First-principles data

Compound & Symmetry & Case & Method & Result & experiment \\
\hline
ReSSe & P$\bar{1}$, triclinic & +1% biaxial strain parallel to (001) & PBE+D3(BJ) & directionally averaged hole effective mass (harmonic mean) 0.742 m0; strain energy E$_s$ 3.094 meV per atom; average in-plane normal stress (+ tensile, − compressive) 2.615 GPa & - \\
Al4SiO8 & C2/m & at 1.5 GPa & r2SCAN & a-axis lattice constant 11.72 Å; b-axis lattice constant 2.850 Å; lattice parameter c 9.017 Å; D$_{calc}$ 3.578 g/cm³; mean distance to the closest neighbouring atom 1.759 Å; first-shell ⟨d⟩ at the Al site 1.846 Å & Al4SiO8 (mullite) at ambient pressure: density = 3.05 g/cm³ (white fused mullite, 75.6% Al2O3) \\
GaAl2B3Sb6 & P3m1 & - & PBEsol & average volume per atom 23 Å³/atom & - \\
wurtzite SiGe & P63mc & - & LDA & Hill shear modulus 61.21 GPa; Young's modulus E in the Hill approximation 148.4 GPa; energy relative to the Pm phase 6.84 meV per atom; ν$_{VRH}$ 0.212; H$_V$ (empirical estimate) 9.243 GPa & - \\
AlSc$_6$YN$_8$ & C2/m, monoclinic & under uniaxial strain of +1.6% in the [001] direction & PBE & average volume per atom 12 Å³/atom & - \\
Ga$_2$AuLi & Fm$\bar{3}$m, cubic & - & PBEsol & elastic constant C$_{44}$ 39.26 GPa; ν$_{VRH}$ 0.409 & - \\
NbP & I4$_1$md, tetragonal & +1.5% biaxial strain parallel to (001) & PBE & strain energy E$_s$ 7.274 meV per atom; average in-plane normal stress (+ tensile, − compressive) 4.961 GPa & - \\
ordered Sn$_{0.25}$Si$_{1.25}$Ge$_{0.5}$C & P3m1, trigonal & - & GFN1-xTB (tight binding) & density of states N(E) averaged over approximately E$_F$ ± 0.4 eV 0.141 states/eV per atom & - \\
Zr$_2$PbBaO$_6$ & I4mm, tetragonal & under uniaxial strain of +1% in the [100] direction & PBEsol & calculated band gap 3.3 eV & - \\
WNi$_2$Sr$_3$O$_9$ & P$\bar{3}$m1, trigonal & - & PBE+U & average volume per atom 12 Å³/atom & - \\
SnSi$_2$O$_6$ & C2, monoclinic & -2.4% biaxial strain parallel to (010) & PBE & average volume per atom 14 Å³/atom & - \\
GaIr$_2$Sb & P$\bar{6}$m2, hexagonal & - & LDA & density of states N(E) averaged over approximately E$_F$ ± 0.2 eV 0.403 states/eV per atom; mean Fermi speed 7.209 10⁵ m/s & - \\
ordered W$_{0.5}$Mo$_{0.5}$Te$_2$ & Pmma, orthorhombic & under uniaxial strain of -0.5% in the [001] direction & rVV10 & lowest Γ-point phonon frequency excluding acoustic modes (imaginary reported as negative) 21.74 cm-1 & - \\
Bi$_5$Sb$_3$Te$_{12}$ & Pm, monoclinic & - & PET-OMAD-S (machine-learned potential) & lowest Γ-point phonon frequency excluding acoustic modes (imaginary reported as negative) 10.27 cm-1 & - \\
SnSe & - & ultrathin sheet, in-plane strain: +4.8%, biaxial & HSE06@PBE & calculated lowest direct band-gap energy E$_{dir}$ 1.706 eV & - \\
Mo$_2$FeCuO$_8$ & C2/c, monoclinic & - & r2SCAN & magnetic moment 0.0 Bohr magnetons per atom & - \\
Re$_3$N & P$\bar{6}$m2, hexagonal & +1% biaxial strain parallel to (11$\bar{2}$0) & PBEsol & strain energy E$_s$ 6.202 meV per atom; average in-plane normal stress (+ tensile, − compressive) 8.204 GPa & - \\
ordered InP$_{0.25}$As$_{0.25}$Sb$_{0.5}$ & R3m, rhombohedral & - & PBEsol & elastic constant C$_{44}$ 20.44 GPa; ν$_{VRH}$ 0.304; H$_V$ (empirical estimate) 3.367 GPa; isotropic aggregate V$_P$ 3.801 km s⁻¹; transverse sound velocity v$_t$ of the polycrystalline aggregate 2.017 km s⁻¹; θ$_D$ from elastic constants 214.5 K & - \\
Si$_2$GeO$_6$ & C222, orthorhombic & +1.5% biaxial strain parallel to (100) & CHGNet 0.3.0 (machine-learned potential) & average volume per atom 15 Å³/atom & - \\
Sc$_2$Ge$_2$Se$_5$ & P$\bar{3}$m1, trigonal & - & LDA & lowest Γ-point phonon frequency excluding acoustic modes (imaginary reported as negative) 43.63 cm-1 & - \\
CrMnOS & Pm, monoclinic & - & PBE & density of states N(E) averaged over approximately E$_F$ ± 0.4 eV 0.396 states/eV per atom; spin polarization P close to the Fermi level -41.08 %; maximum local spin moment 4.179 Bohr magnetons & - \\
SnPbSe$_2$ & R$\bar{3}$m, rhombohedral & - & CHGNet 0.3.0 (machine-learned potential) & average volume per atom 29 Å³/atom & - \\
In2PAs & P3m1 & - & LDA & Hill shear modulus 30.16 GPa; Young's modulus E in the Hill approximation 78.29 GPa; elastic constant C$_{11}$ 108.8 GPa; elastic constant C$_{12}$ 48.02 GPa; elastic constant C$_{13}$ 35.55 GPa; elastic constant C$_{33}$ 125.6 GPa & - \\
Ga3AlO6 & Cm & +0.8% uniaxial strain along [010] & PET-MAD-S 1.6+D3(BJ) (machine-learned potential) & strain energy E$_s$ 0.589 meV per atom; uniaxial stress (+ tensile, − compressive) 2.326 GPa & - \\